DFT results

PBEsol gives the (11-20) surface plane of ordered PtS0.5Se0.5Te (P3m1, trigonal) (5.8 Å thick layer) a mean nearest-neighbour (NN) spacing of 2.470 Å, a z_max − z_min of the slab's atomic positions of 3.728 Å and a shortest interatomic distance of 2.310 Å.